DFT results

| Compound | System | Method | Result |
|---|---|---|---|
| gaseous GeMe2F2 | name: difluorodimethylgermane | ωB97M-V//ωB97X-D3(BJ) | ΔE_relax (cation, neutral geometry → cation geometry) -0.70 eV |
| gaseous 4-MeOC6H4NH2 | name: 4-methoxyaniline | ωB97M-V//ωB97X-D3(BJ) | ΔE_relax (cation, neutral geometry → cation geometry) -0.47 eV |
| gaseous MoO2(NH2)2 | name: diamidodioxomolybdenum | ωB97M-V//ωB97X-D3(BJ) | ΔE_relax (cation, neutral geometry → cation geometry) -0.25 eV |
| gaseous Ru(EtCp)Me(CO)2 | name: dicarbonyl(ethylcyclopentadienyl)(methyl)ruthenium | ωB97M-V//ωB97X-D3(BJ) | ΔE_relax (cation, neutral geometry → cation geometry) -0.57 eV |
| gaseous SH(OEt) | name: ethoxohydridosulfur | ωB97M-V//ωB97X-D3(BJ) | ΔE_relax (cation, neutral geometry → cation geometry) -0.78 eV |
| gaseous c-C3F6O | name: hexafluoropropylene oxide | ωB97M-V//ωB97X-D3(BJ) | cation relaxation energy (E_rearranged − E_neutral geometry) -2.01 eV |
| gaseous GeCl3(NiPr2) | name: trichloro(diisopropylamino)germane | ωB97M-V//ωB97X-D3(BJ) | ΔE_relax (cation, neutral geometry → cation geometry) -0.51 eV |
| gaseous In(SH) | name: (sulfanyl)indium | ωB97M-V//ωB97X-D3(BJ) | ΔE_relax (cation, neutral geometry → cation geometry) 0.00 eV; anion relaxation energy (E_relaxed − E_neutral geometry) -0.08 eV |